Relaxed structures from a DFT study of these cases:
- C on N's site with added H near the interface of pseudomorphic Al0.25Ga0.75N on GaN(0001)
- C on N's site near the interface of pseudomorphic Al0.25Ga0.75N on GaN(0001)

They can include metastable forms and reference structures, such as a clean host or a free molecule. Learned potentials proposed many of the starting structures, and made any amorphous part.

A periodic cell (Al20CGa140HN159), relaxed in r2SCAN:
321
Lattice="12.7344 0 0 0 11.0283 0 0 0 25.7721" pbc="T T T"
N -0.001 1.837 0.709
N 3.183 1.836 0.663
N 6.366 1.839 0.711
N 9.549 1.836 0.663
N 1.59 4.593 0.708
N 4.777 4.593 0.708
N 7.956 4.593 0.709
N 11.143 4.593 0.708
N -0.001 7.352 0.662
N 3.183 7.353 0.709
N 6.366 7.351 0.664
N 9.549 7.353 0.709
N 1.592 10.106 0.71
N 4.773 10.107 0.711
N 7.959 10.107 0.711
N 11.14 10.106 0.71
Ga 1.596 0.92 1.336
Ga 4.769 0.921 1.338
Ga 7.963 0.921 1.338
Ga 11.135 0.92 1.336
Ga -0.001 3.674 1.346
Ga 3.183 3.668 1.334
Ga 6.366 3.675 1.348
Ga 9.549 3.668 1.334
Ga 1.585 6.435 1.334
Ga 4.779 6.435 1.336
Ga 7.953 6.435 1.336
Ga 11.147 6.435 1.333
Ga -0.001 9.182 1.337
Ga 3.182 9.188 1.349
Ga 6.366 9.183 1.337
Ga 9.549 9.188 1.349
N 1.595 0.917 3.289
N 4.772 0.919 3.292
N 7.96 0.919 3.292
N 11.137 0.916 3.289
N -0.001 3.673 3.291
N 3.185 3.671 3.286
N 6.366 3.675 3.297
N 9.547 3.671 3.286
N 1.589 6.435 3.284
N 4.776 6.433 3.289
N 7.955 6.433 3.289
N 11.143 6.435 3.284
N 3.183 9.188 3.298
N 6.366 9.187 3.291
N 9.549 9.188 3.298
N 12.733 9.186 3.292
Ga -0.001 1.835 3.926
Ga 3.181 1.838 3.933
Ga 6.366 1.837 3.928
Ga 9.551 1.838 3.933
Ga 1.592 4.595 3.923
Ga 4.772 4.594 3.928
Ga 7.959 4.594 3.928
Ga 11.14 4.595 3.923
Ga -0.001 7.347 3.932
Ga 3.182 7.348 3.928
Ga 9.55 7.348 3.928
Ga 6.366 7.35 3.932
Ga 1.59 10.107 3.928
Ga 4.775 10.108 3.928
Ga 7.957 10.108 3.928
Ga 11.142 10.107 3.928
N -0.001 1.823 5.871
N 3.182 1.837 5.89
N 6.366 1.838 5.884
N 9.551 1.837 5.89
N 1.599 4.599 5.861
N 4.776 4.594 5.881
N 7.957 4.594 5.881
N 11.133 4.599 5.861
N -0.001 7.345 5.885
N 3.185 7.35 5.881
N 6.366 7.352 5.885
N 9.546 7.35 5.881
N 1.592 10.101 5.886
N 4.776 10.11 5.883
N 7.956 10.11 5.883
N 11.14 10.101 5.886
Ga 1.59 0.912 6.511
Ga 4.775 0.919 6.518
Ga 7.957 0.919 6.518
Ga 11.142 0.912 6.511
Ga 3.177 3.683 6.521
Ga 6.366 3.678 6.52
Ga 9.555 3.683 6.522
Ga 12.732 3.683 6.547
Ga 1.593 6.424 6.523
Ga 4.774 6.43 6.519
Ga 7.957 6.43 6.519
Ga 11.138 6.424 6.522
Ga -0.001 9.18 6.518
Ga 3.187 9.184 6.518
Ga 6.366 9.19 6.519
Ga 9.545 9.184 6.517
N 1.601 0.884 8.492
N 4.777 0.92 8.475
N 7.955 0.92 8.475
N 11.131 0.884 8.492
N 3.211 3.682 8.476
N 6.365 3.677 8.477
N 9.521 3.682 8.476
C 12.733 3.688 8.51
N 4.781 6.434 8.476
N 7.95 6.434 8.476
N 1.611 6.454 8.476
N 11.12 6.455 8.476
N 3.197 9.188 8.476
N 6.366 9.193 8.477
N 9.535 9.188 8.476
N 12.733 9.178 8.476
Ga -0.001 1.849 8.96
Ga 3.186 1.85 9.093
Ga 6.366 1.842 9.105
Ga 9.546 1.85 9.093
Ga 1.593 4.596 9.102
Ga 4.781 4.598 9.112
Ga 7.951 4.598 9.112
Ga 11.139 4.596 9.102
Ga 12.733 7.332 9.102
Ga 3.193 7.352 9.108
Ga 6.366 7.355 9.109
Ga 9.539 7.352 9.108
Ga 1.595 10.08 9.101
Ga 4.778 10.114 9.109
Ga 7.954 10.114 9.109
Ga 11.137 10.08 9.101
N 3.206 1.846 11.056
N 6.366 1.843 11.066
N 9.527 1.847 11.056
N 1.631 4.629 11.088
N 4.778 4.598 11.074
N 7.954 4.598 11.074
N 11.101 4.629 11.088
N 3.197 7.352 11.07
N 6.366 7.355 11.066
N 9.535 7.352 11.07
N 12.733 7.35 11.067
N 1.598 10.081 11.065
N 4.78 10.115 11.071
N 7.952 10.116 11.071
N 11.134 10.081 11.064
N -0.001 1.826 11.233
Ga 1.708 0.852 11.697
Ga 4.792 0.922 11.708
Ga 7.94 0.922 11.708
Ga 11.024 0.852 11.696
Ga 3.192 3.683 11.718
Ga 6.366 3.68 11.7
Ga 9.54 3.683 11.718
Ga 12.732 3.816 11.652
Ga 4.782 6.431 11.711
Ga 7.95 6.431 11.711
Ga 1.603 6.457 11.714
Ga 11.128 6.457 11.714
Ga -0.001 9.179 11.713
Ga 3.203 9.175 11.7
Ga 6.366 9.187 11.709
Ga 9.529 9.175 11.7
H -0.001 1.842 12.256
N 6.366 3.676 13.65
N 12.733 3.675 13.628
N 3.184 9.191 13.648
N 9.547 9.191 13.648
N 1.625 0.935 13.666
N 4.744 0.938 13.669
N 7.987 0.938 13.669
N 11.107 0.935 13.666
N 3.186 3.638 13.677
N 9.546 3.638 13.677
N 1.561 6.457 13.677
N 4.806 6.451 13.673
N 7.926 6.451 13.673
N 11.171 6.458 13.677
N 6.366 9.155 13.671
N 12.733 9.157 13.672
Ga -0.001 1.843 14.34
Al 3.188 1.84 14.28
Ga 6.366 1.841 14.29
Al 9.544 1.84 14.28
Ga 1.592 4.597 14.283
Ga 4.777 4.596 14.291
Ga 7.955 4.596 14.291
Ga 11.141 4.597 14.283
Al -0.001 7.354 14.279
Ga 3.186 7.353 14.292
Al 6.366 7.353 14.276
Ga 9.546 7.353 14.292
Ga 1.592 10.105 14.292
Ga 4.776 10.11 14.289
Ga 7.956 10.11 14.289
Ga 11.139 10.105 14.292
N 3.182 1.837 16.171
N 9.55 1.837 16.171
N 6.366 1.874 16.245
N 1.558 4.577 16.242
N 4.805 4.578 16.246
N 7.926 4.577 16.246
N 11.174 4.577 16.241
N -0.001 7.354 16.172
N 3.184 7.389 16.247
N 6.366 7.353 16.17
N 9.549 7.389 16.247
N 1.621 10.092 16.246
N 4.743 10.092 16.244
N 7.989 10.092 16.244
N 11.11 10.092 16.246
N -0.001 1.874 16.264
Ga 3.182 3.67 16.85
Al 6.366 3.677 16.847
Ga 9.55 3.67 16.85
Ga 1.585 6.437 16.849
Ga 11.147 6.437 16.849
Al 3.184 9.19 16.847
Al 9.548 9.19 16.847
Ga 1.604 0.918 16.86
Ga 4.77 0.922 16.852
Ga 7.962 0.922 16.852
Ga 11.127 0.918 16.86
Al 12.733 3.684 16.853
Ga 4.781 6.437 16.851
Ga 7.95 6.437 16.851
Ga 6.366 9.183 16.85
Ga 12.733 9.182 16.853
N 6.366 3.676 18.736
N 12.733 3.677 18.739
N 3.182 9.191 18.736
N 9.549 9.191 18.736
N 1.624 0.938 18.809
N 4.741 0.938 18.806
N 7.991 0.938 18.806
N 11.108 0.938 18.809
N 3.182 3.638 18.805
N 9.55 3.638 18.805
N 1.558 6.452 18.804
N 4.808 6.452 18.806
N 7.924 6.452 18.806
N 11.174 6.452 18.804
N 6.366 9.152 18.805
N 12.733 9.152 18.807
Ga -0.001 1.845 19.415
Al 3.184 1.839 19.412
Ga 6.366 1.845 19.413
Al 9.548 1.839 19.412
Ga 1.586 4.592 19.413
Ga 4.78 4.592 19.412
Ga 7.952 4.592 19.412
Ga 11.146 4.593 19.413
Al -0.001 7.351 19.41
Ga 3.183 7.359 19.412
Al 6.366 7.352 19.411
Ga 9.549 7.359 19.412
Ga 1.597 10.104 19.415
Ga 4.769 10.106 19.413
Ga 7.963 10.106 19.413
Ga 11.135 10.104 19.415
N 3.183 1.838 21.298
N 9.549 1.838 21.298
N -0.001 7.352 21.297
N 6.366 7.352 21.297
N -0.001 1.875 21.368
N 6.366 1.875 21.367
N 1.558 4.575 21.368
N 4.807 4.576 21.367
N 7.925 4.575 21.367
N 11.174 4.576 21.367
N 3.183 7.39 21.367
N 9.55 7.39 21.367
N 1.624 10.089 21.368
N 4.741 10.09 21.367
N 7.991 10.09 21.367
N 11.108 10.089 21.368
Ga 1.598 0.922 21.974
Ga 4.768 0.922 21.974
Ga 7.964 0.922 21.974
Ga 11.134 0.922 21.974
Ga 3.183 3.668 21.974
Al 6.366 3.675 21.974
Ga 9.549 3.668 21.974
Al 12.733 3.676 21.974
Ga 1.584 6.437 21.973
Ga 4.781 6.437 21.973
Ga 7.951 6.436 21.973
Ga 11.148 6.437 21.973
Ga -0.001 9.182 21.974
Al 3.183 9.189 21.974
Ga 6.366 9.182 21.974
Al 9.549 9.189 21.974
N 1.626 0.938 23.927
N 4.74 0.938 23.927
N 7.992 0.938 23.927
N 11.106 0.938 23.927
N 3.183 3.635 23.927
N 9.549 3.635 23.927
N 6.366 3.675 23.864
N 12.733 3.675 23.864
N 1.556 6.452 23.926
N 4.809 6.452 23.926
N 7.923 6.452 23.926
N 11.176 6.453 23.926
N 6.366 9.149 23.928
N 12.733 9.149 23.927
N 3.183 9.189 23.864
N 9.549 9.189 23.864
Ga -0.001 1.841 24.532
Al 3.183 1.837 24.54
Ga 6.366 1.841 24.533
Al 9.549 1.837 24.54
Ga 1.587 4.592 24.531
Ga 4.778 4.592 24.531
Ga 7.954 4.592 24.531
Ga 11.145 4.592 24.531
Al -0.001 7.351 24.539
Ga 3.183 7.356 24.531
Al 6.366 7.351 24.54
Ga 9.549 7.356 24.531
Ga 1.594 10.106 24.532
Ga 4.77 10.106 24.533
Ga 7.962 10.106 24.533
Ga 11.137 10.105 24.532

A periodic cell (Al20CGa140HN159), relaxed in r2SCAN:
321
Lattice="12.7344 0 0 0 11.0283 0 0 0 25.7721" pbc="T T T"
N 3.183 1.837 0.661
N 6.365 1.84 0.711
N 9.548 1.838 0.663
N 12.732 1.839 0.708
N 1.589 4.594 0.707
N 4.776 4.595 0.708
N 7.955 4.595 0.71
N 11.141 4.595 0.709
N 3.182 7.354 0.708
N 6.365 7.353 0.665
N 9.548 7.354 0.71
N 12.732 7.353 0.663
N 1.591 10.107 0.708
N 4.772 10.109 0.71
N 7.959 10.109 0.711
N 11.139 10.107 0.71
Ga 1.596 0.921 1.334
Ga 4.767 0.922 1.337
Ga 7.962 0.923 1.337
Ga 11.135 0.922 1.335
Ga 3.182 3.669 1.333
Ga 6.365 3.676 1.348
Ga 9.548 3.67 1.335
Ga 12.732 3.676 1.346
Ga 1.584 6.437 1.334
Ga 4.778 6.436 1.336
Ga 7.952 6.436 1.337
Ga 11.146 6.437 1.335
Ga 3.181 9.19 1.348
Ga 6.365 9.185 1.337
Ga 9.549 9.191 1.349
Ga 12.733 9.184 1.337
N 1.594 0.918 3.284
N 4.771 0.921 3.291
N 7.958 0.921 3.292
N 11.136 0.919 3.286
N 3.183 3.672 3.284
N 6.364 3.676 3.298
N 9.546 3.673 3.288
N 12.731 3.676 3.291
N 1.587 6.437 3.285
N 4.775 6.434 3.289
N 7.954 6.435 3.292
N 11.142 6.437 3.288
N 3.182 9.19 3.297
N 6.364 9.189 3.291
N 9.548 9.191 3.299
N 12.732 9.188 3.291
Ga -0.001 1.836 3.923
Ga 3.179 1.839 3.933
Ga 6.364 1.838 3.928
Ga 9.551 1.838 3.933
Ga 1.591 4.596 3.923
Ga 4.77 4.595 3.928
Ga 7.957 4.595 3.927
Ga 11.139 4.596 3.926
Ga -0.001 7.351 3.933
Ga 3.18 7.351 3.928
Ga 6.363 7.353 3.931
Ga 9.549 7.352 3.928
Ga 1.589 10.111 3.929
Ga 4.773 10.111 3.929
Ga 7.955 10.111 3.928
Ga 11.142 10.111 3.928
N -0.001 1.827 5.861
N 3.18 1.839 5.886
N 6.363 1.839 5.883
N 9.55 1.838 5.89
N 1.599 4.599 5.861
N 4.773 4.597 5.881
N 7.952 4.597 5.884
N 11.13 4.601 5.871
N 12.733 7.35 5.889
N 3.183 7.353 5.881
N 6.363 7.355 5.885
N 9.545 7.356 5.885
N 1.591 10.106 5.882
N 4.773 10.112 5.884
N 7.955 10.112 5.883
N 11.14 10.107 5.882
Ga 1.584 0.919 6.523
Ga 4.769 0.921 6.521
Ga 7.955 0.921 6.518
Ga 11.151 0.92 6.522
Ga 0.006 3.671 6.546
Ga 3.176 3.68 6.522
Ga 6.359 3.677 6.517
Ga 9.546 3.679 6.51
Ga 1.594 6.424 6.521
Ga 4.771 6.433 6.519
Ga 7.953 6.435 6.515
Ga 11.137 6.435 6.51
Ga -0.001 9.191 6.519
Ga 3.182 9.189 6.52
Ga 6.363 9.193 6.519
Ga 9.548 9.195 6.518
N 1.603 0.889 8.476
N 4.775 0.922 8.478
N 7.953 0.923 8.475
N 11.132 0.888 8.477
C 0.011 3.667 8.509
N 3.21 3.679 8.475
N 6.363 3.676 8.475
N 9.518 3.683 8.491
N 4.779 6.434 8.476
N 7.947 6.438 8.474
N 1.612 6.453 8.476
N 11.117 6.457 8.492
N 3.194 9.188 8.478
N 6.364 9.194 8.476
N 9.538 9.194 8.476
N 12.732 9.185 8.476
Ga 11.154 4.587 8.96
Ga 0.002 1.832 9.101
Ga 3.174 1.842 9.102
Ga 6.362 1.84 9.108
Ga 9.558 1.828 9.093
Ga 1.594 4.594 9.102
Ga 4.776 4.597 9.108
Ga 7.937 4.604 9.102
Ga 0.012 7.345 9.094
Ga 3.191 7.355 9.112
Ga 6.36 7.359 9.108
Ga 9.527 7.364 9.102
Ga 1.597 10.099 9.107
Ga 4.774 10.116 9.11
Ga 7.951 10.116 9.106
Ga 11.14 10.098 9.11
N 0.01 1.783 11.088
N 3.186 1.838 11.066
N 6.365 1.838 11.071
N 9.544 1.812 11.056
N 1.64 4.612 11.088
N 4.779 4.602 11.07
N 7.936 4.604 11.065
N 0.018 7.366 11.056
N 3.19 7.35 11.074
N 6.366 7.353 11.066
N 9.528 7.369 11.065
N 1.602 10.099 11.07
N 4.779 10.111 11.071
N 7.946 10.11 11.067
N 11.142 10.102 11.074
N 11.132 4.599 11.234
Ga 1.612 0.897 11.713
Ga 4.772 0.918 11.707
Ga 7.944 0.906 11.708
Ga 11.143 0.908 11.717
Ga 0.12 3.604 11.652
Ga 9.436 3.607 11.698
Ga 3.207 3.672 11.714
Ga 6.348 3.674 11.701
Ga 1.602 6.437 11.718
Ga 4.777 6.435 11.711
Ga 7.947 6.438 11.716
Ga 11.143 6.568 11.697
Ga 0.011 9.204 11.708
Ga 3.191 9.185 11.7
Ga 6.361 9.186 11.71
Ga 9.537 9.21 11.7
H 11.151 4.595 12.257
N 6.367 3.675 13.649
N 12.732 3.676 13.628
N 3.185 9.189 13.649
N 9.548 9.19 13.648
N 1.627 0.933 13.677
N 4.745 0.935 13.67
N 7.988 0.936 13.669
N 11.107 0.934 13.677
N 3.188 3.637 13.677
N 9.547 3.638 13.667
N 4.807 6.45 13.673
N 7.927 6.45 13.673
N 1.56 6.454 13.678
N 11.172 6.454 13.666
N 0 9.154 13.67
N 6.367 9.153 13.671
Ga 0.001 1.835 14.283
Al 3.186 1.836 14.278
Ga 6.365 1.837 14.289
Al 9.548 1.832 14.28
Ga 1.593 4.594 14.283
Ga 4.775 4.595 14.293
Ga 7.954 4.595 14.294
Ga 11.146 4.592 14.341
Al 0.003 7.355 14.28
Ga 3.185 7.353 14.291
Al 6.365 7.352 14.277
Ga 9.546 7.355 14.293
Ga 1.595 10.107 14.291
Ga 4.775 10.109 14.288
Ga 7.956 10.108 14.29
Ga 11.142 10.107 14.29
N 3.184 1.837 16.171
N 9.55 1.838 16.172
N -0.001 1.874 16.241
N 6.367 1.873 16.244
N 1.559 4.575 16.242
N 4.807 4.577 16.247
N 7.928 4.577 16.247
N 3.184 7.387 16.246
N 6.367 7.352 16.17
N 9.55 7.387 16.246
N 12.732 7.351 16.172
N 1.622 10.089 16.246
N 4.744 10.091 16.244
N 7.989 10.091 16.245
N 11.111 10.09 16.245
N 11.173 4.576 16.264
Ga 1.598 0.921 16.849
Ga 11.137 0.921 16.85
Ga 3.183 3.668 16.849
Al 6.365 3.675 16.848
Ga 1.586 6.435 16.85
Al 3.184 9.189 16.846
Al 9.549 9.191 16.847
Ga 4.769 0.921 16.851
Ga 7.963 0.921 16.852
Al 0.006 3.671 16.853
Ga 9.543 3.664 16.86
Ga 4.781 6.437 16.852
Ga 7.95 6.437 16.853
Ga 11.148 6.445 16.86
Ga 0 9.183 16.852
Ga 6.366 9.183 16.851
N 0 3.675 18.739
N 6.367 3.675 18.737
N 3.183 9.19 18.736
N 9.549 9.189 18.736
N 1.623 0.938 18.804
N 4.742 0.937 18.805
N 7.991 0.937 18.806
N 11.109 0.937 18.805
N 3.182 3.638 18.804
N 9.549 3.637 18.81
N 1.558 6.451 18.805
N 4.808 6.452 18.806
N 7.925 6.452 18.807
N 11.174 6.452 18.81
N -0.001 9.151 18.806
N 6.366 9.151 18.805
Ga -0.001 1.842 19.413
Al 3.183 1.837 19.409
Ga 6.366 1.844 19.413
Al 9.55 1.836 19.412
Ga 1.586 4.591 19.413
Ga 4.78 4.591 19.412
Ga 7.951 4.592 19.415
Ga 11.148 4.591 19.415
Al 0 7.352 19.412
Ga 3.183 7.358 19.412
Al 6.366 7.352 19.411
Ga 9.549 7.359 19.415
Ga 1.597 10.105 19.411
Ga 4.769 10.105 19.412
Ga 7.963 10.105 19.413
Ga 11.136 10.105 19.412
N 3.183 1.838 21.296
N 9.55 1.837 21.298
N -0.001 7.352 21.298
N 6.366 7.352 21.298
N 6.366 1.876 21.367
N 12.733 1.875 21.367
N 1.558 4.576 21.367
N 4.807 4.576 21.367
N 7.925 4.576 21.369
N 11.174 4.576 21.368
N 3.183 7.39 21.367
N 9.549 7.39 21.369
N 1.624 10.09 21.366
N 4.741 10.09 21.367
N 7.99 10.09 21.367
N 11.108 10.09 21.367
Ga 1.597 0.922 21.973
Ga 4.768 0.922 21.973
Ga 7.964 0.922 21.974
Ga 11.135 0.922 21.974
Al -0.001 3.675 21.974
Ga 3.183 3.668 21.973
Al 6.365 3.675 21.974
Ga 9.549 3.668 21.974
Ga 1.584 6.437 21.974
Ga 4.781 6.437 21.973
Ga 7.951 6.437 21.975
Ga 11.148 6.437 21.974
Ga -0.001 9.183 21.973
Al 3.182 9.19 21.973
Ga 6.366 9.182 21.974
Al 9.549 9.19 21.975
N 1.625 0.939 23.926
N 4.739 0.939 23.926
N 7.992 0.939 23.927
N 11.106 0.939 23.927
N 3.182 3.636 23.926
N 9.549 3.636 23.927
N 6.365 3.676 23.864
N 12.732 3.676 23.864
N 1.555 6.453 23.927
N 4.809 6.453 23.927
N 7.922 6.453 23.928
N 11.175 6.453 23.927
N 6.365 9.15 23.928
N 12.732 9.15 23.926
N 3.182 9.19 23.863
N 9.549 9.19 23.865
Al 3.182 1.838 24.539
Ga 6.365 1.842 24.532
Al 9.549 1.838 24.54
Ga 12.733 1.842 24.531
Ga 1.586 4.593 24.531
Ga 4.778 4.593 24.531
Ga 7.953 4.593 24.532
Ga 11.145 4.593 24.532
Ga 3.182 7.357 24.531
Al 6.365 7.352 24.541
Ga 9.549 7.357 24.532
Al 12.733 7.352 24.539
Ga 1.594 10.106 24.531
Ga 4.77 10.107 24.532
Ga 7.961 10.107 24.533
Ga 11.137 10.106 24.532

A periodic cell (Al20CGa140HN159), relaxed in r2SCAN:
321
Lattice="12.7344 0 0 0 11.0283 0 0 0 25.7721" pbc="T T T"
N 0 1.839 0.708
N 3.184 1.838 0.663
N 6.367 1.84 0.711
N 9.55 1.837 0.661
N 1.591 4.595 0.709
N 4.777 4.595 0.71
N 7.956 4.595 0.708
N 11.143 4.595 0.707
N 0 7.353 0.663
N 3.184 7.354 0.71
N 6.367 7.353 0.665
N 9.55 7.354 0.708
N 1.593 10.107 0.71
N 4.774 10.109 0.711
N 7.96 10.109 0.71
N 11.14 10.107 0.708
Ga 1.597 0.922 1.335
Ga 4.77 0.923 1.337
Ga 7.964 0.922 1.337
Ga 11.136 0.921 1.334
Ga 0 3.676 1.346
Ga 3.184 3.67 1.335
Ga 6.367 3.676 1.348
Ga 9.55 3.669 1.333
Ga 1.586 6.437 1.335
Ga 4.78 6.436 1.337
Ga 7.954 6.436 1.336
Ga 11.147 6.437 1.334
Ga -0.001 9.184 1.337
Ga 3.183 9.191 1.349
Ga 6.367 9.185 1.337
Ga 9.55 9.19 1.348
N 1.596 0.919 3.286
N 4.773 0.921 3.292
N 7.961 0.921 3.291
N 11.138 0.918 3.284
N 0.001 3.676 3.291
N 3.185 3.673 3.288
N 6.367 3.676 3.298
N 9.548 3.672 3.284
N 1.59 6.437 3.288
N 4.777 6.435 3.292
N 7.957 6.434 3.289
N 11.144 6.437 3.285
N -0.001 9.188 3.291
N 3.184 9.191 3.299
N 6.367 9.189 3.291
N 9.55 9.19 3.297
Ga -0.001 1.836 3.923
Ga 3.181 1.838 3.933
Ga 6.368 1.838 3.928
Ga 9.553 1.839 3.933
Ga 1.592 4.596 3.926
Ga 4.775 4.595 3.927
Ga 7.962 4.595 3.928
Ga 11.14 4.596 3.923
Ga 3.183 7.352 3.928
Ga 6.369 7.353 3.931
Ga 9.552 7.351 3.928
Ga 12.733 7.351 3.933
Ga 1.59 10.111 3.928
Ga 4.777 10.111 3.928
Ga 7.959 10.111 3.929
Ga 11.143 10.111 3.929
N 3.182 1.838 5.89
N 6.369 1.839 5.883
N 9.552 1.839 5.885
N 12.733 1.827 5.861
N 1.602 4.601 5.871
N 4.779 4.597 5.884
N 7.959 4.597 5.881
N 11.133 4.599 5.861
N -0.001 7.35 5.889
N 3.187 7.356 5.885
N 6.369 7.355 5.885
N 9.549 7.353 5.881
N 1.592 10.107 5.882
N 4.777 10.112 5.883
N 7.959 10.112 5.884
N 11.141 10.106 5.882
Ga 1.581 0.92 6.522
Ga 4.777 0.921 6.518
Ga 7.962 0.922 6.521
Ga 11.147 0.919 6.523
Ga 3.186 3.679 6.51
Ga 6.372 3.677 6.517
Ga 9.556 3.68 6.522
Ga 12.725 3.671 6.546
Ga 1.595 6.435 6.51
Ga 4.779 6.435 6.515
Ga 7.961 6.433 6.519
Ga 11.137 6.424 6.521
Ga 3.184 9.195 6.518
Ga 6.369 9.193 6.519
Ga 9.55 9.189 6.52
Ga 12.732 9.191 6.519
N 1.6 0.888 8.477
N 4.779 0.923 8.475
N 7.956 0.922 8.478
N 11.129 0.889 8.476
N 3.213 3.683 8.491
N 6.368 3.676 8.475
N 9.522 3.679 8.475
C 12.72 3.667 8.509
N 4.785 6.437 8.474
N 7.953 6.435 8.476
N 1.615 6.456 8.492
N 11.119 6.453 8.476
N -0.001 9.184 8.476
N 3.194 9.194 8.476
N 6.368 9.194 8.476
N 9.538 9.189 8.478
Ga 1.578 4.587 8.961
Ga 3.174 1.828 9.093
Ga 6.37 1.84 9.108
Ga 9.558 1.843 9.102
Ga 12.731 1.832 9.101
Ga 4.794 4.604 9.102
Ga 7.956 4.597 9.108
Ga 11.138 4.594 9.101
Ga 12.72 7.345 9.094
Ga 3.205 7.364 9.102
Ga 6.372 7.359 9.108
Ga 9.54 7.355 9.112
Ga 1.592 10.098 9.11
Ga 4.781 10.116 9.106
Ga 7.957 10.116 9.11
Ga 11.135 10.099 9.107
N 3.188 1.812 11.056
N 6.367 1.838 11.071
N 9.546 1.838 11.066
N 12.722 1.783 11.088
N 4.796 4.604 11.065
N 7.953 4.602 11.07
N 11.092 4.612 11.088
N 3.204 7.369 11.065
N 6.366 7.353 11.066
N 9.542 7.35 11.074
N 12.714 7.366 11.056
N 1.59 10.102 11.074
N 4.786 10.11 11.067
N 7.953 10.111 11.071
N 11.13 10.099 11.069
N 1.6 4.599 11.234
Ga 1.589 0.908 11.717
Ga 4.788 0.906 11.708
Ga 7.96 0.918 11.707
Ga 11.12 0.897 11.713
Ga 3.295 3.607 11.698
Ga 12.611 3.604 11.651
Ga 6.384 3.674 11.701
Ga 9.524 3.672 11.714
Ga 4.784 6.438 11.716
Ga 7.955 6.435 11.711
Ga 11.13 6.437 11.718
Ga 1.59 6.568 11.697
Ga 3.194 9.21 11.7
Ga 6.371 9.186 11.71
Ga 9.541 9.185 11.7
Ga 12.721 9.204 11.708
H 1.579 4.594 12.257
N -0.001 3.676 13.628
N 6.365 3.675 13.649
N 3.184 9.19 13.648
N 9.546 9.189 13.649
N 1.625 0.934 13.677
N 4.744 0.936 13.669
N 7.986 0.936 13.67
N 11.104 0.933 13.677
N 3.185 3.638 13.667
N 9.544 3.637 13.677
N 4.805 6.45 13.673
N 7.925 6.45 13.673
N 1.56 6.454 13.666
N 11.172 6.454 13.678
N 6.365 9.153 13.671
N 12.732 9.154 13.67
Al 3.184 1.832 14.28
Ga 6.367 1.837 14.289
Al 9.546 1.836 14.278
Ga 12.731 1.835 14.283
Ga 1.586 4.591 14.341
Ga 4.778 4.596 14.294
Ga 7.956 4.595 14.293
Ga 11.139 4.594 14.283
Ga 3.186 7.355 14.293
Al 6.367 7.352 14.277
Ga 9.546 7.353 14.291
Al 12.729 7.355 14.28
Ga 1.59 10.107 14.29
Ga 4.776 10.108 14.29
Ga 7.957 10.109 14.288
Ga 11.137 10.106 14.291
N 3.183 1.838 16.172
N 9.548 1.837 16.171
N 6.365 1.873 16.244
N 12.733 1.874 16.241
N 4.804 4.577 16.247
N 7.925 4.577 16.247
N 11.173 4.576 16.242
N 0 7.351 16.172
N 3.182 7.387 16.246
N 6.365 7.352 16.17
N 9.549 7.387 16.246
N 1.621 10.09 16.245
N 4.743 10.091 16.245
N 7.988 10.091 16.244
N 11.11 10.089 16.246
N 1.559 4.576 16.264
Ga 1.595 0.922 16.85
Ga 11.134 0.921 16.849
Al 6.367 3.675 16.848
Ga 9.549 3.668 16.849
Ga 11.146 6.435 16.85
Al 3.182 9.191 16.847
Al 9.548 9.189 16.846
Ga 4.769 0.921 16.852
Ga 7.963 0.921 16.851
Ga 3.189 3.664 16.86
Al 12.725 3.671 16.853
Ga 1.584 6.444 16.86
Ga 4.782 6.437 16.853
Ga 7.951 6.436 16.852
Ga 6.366 9.183 16.851
Ga 12.732 9.183 16.852
N 6.365 3.675 18.737
N 12.732 3.675 18.739
N 3.182 9.189 18.736
N 9.549 9.19 18.736
N 1.623 0.938 18.805
N 4.741 0.937 18.806
N 7.99 0.938 18.805
N 11.108 0.937 18.804
N 3.183 3.637 18.81
N 9.549 3.638 18.804
N 1.558 6.452 18.81
N 4.807 6.452 18.807
N 7.924 6.452 18.806
N 11.174 6.451 18.805
N 6.365 9.151 18.805
N 12.733 9.151 18.806
Al 3.182 1.836 19.412
Ga 6.366 1.844 19.413
Al 9.55 1.837 19.409
Ga 12.733 1.842 19.413
Ga 1.584 4.591 19.415
Ga 4.781 4.592 19.415
Ga 7.952 4.591 19.412
Ga 11.145 4.592 19.413
Ga 3.184 7.359 19.415
Al 6.366 7.352 19.411
Ga 9.549 7.358 19.412
Al 12.732 7.352 19.412
Ga 1.596 10.105 19.412
Ga 4.769 10.105 19.413
Ga 7.963 10.105 19.412
Ga 11.135 10.105 19.411
N 3.183 1.837 21.298
N 9.55 1.838 21.296
N -0.001 7.352 21.298
N 6.366 7.352 21.298
N -0.001 1.875 21.367
N 6.366 1.876 21.367
N 1.558 4.575 21.368
N 4.807 4.576 21.369
N 7.925 4.575 21.367
N 11.174 4.576 21.367
N 3.183 7.39 21.369
N 9.55 7.39 21.367
N 1.624 10.09 21.367
N 4.741 10.09 21.367
N 7.99 10.09 21.367
N 11.108 10.09 21.366
Ga 1.597 0.922 21.974
Ga 4.768 0.922 21.974
Ga 7.964 0.922 21.973
Ga 11.134 0.922 21.973
Ga 3.183 3.668 21.974
Al 6.366 3.676 21.974
Ga 9.549 3.668 21.973
Al 12.733 3.675 21.974
Ga 1.584 6.437 21.974
Ga 4.781 6.437 21.975
Ga 7.951 6.437 21.973
Ga 11.148 6.437 21.974
Al 3.183 9.19 21.975
Ga 6.366 9.182 21.974
Al 9.549 9.19 21.973
Ga 12.733 9.183 21.973
N 1.626 0.939 23.927
N 4.74 0.939 23.927
N 7.993 0.939 23.926
N 11.107 0.939 23.926
N 3.183 3.636 23.927
N 9.55 3.636 23.926
N -0.001 3.676 23.864
N 6.366 3.676 23.864
N 1.556 6.453 23.927
N 4.81 6.453 23.928
N 7.923 6.453 23.927
N 11.177 6.454 23.927
N -0.001 9.15 23.926
N 6.366 9.15 23.928
N 3.183 9.19 23.865
N 9.55 9.19 23.863
Ga -0.001 1.842 24.531
Al 3.183 1.838 24.54
Ga 6.367 1.842 24.532
Al 9.55 1.838 24.539
Ga 1.587 4.593 24.532
Ga 4.779 4.593 24.532
Ga 7.954 4.593 24.531
Ga 11.145 4.593 24.531
Al -0.001 7.352 24.539
Ga 3.183 7.357 24.532
Al 6.367 7.352 24.541
Ga 9.55 7.357 24.531
Ga 1.595 10.107 24.532
Ga 4.771 10.107 24.533
Ga 7.962 10.107 24.532
Ga 11.138 10.106 24.531
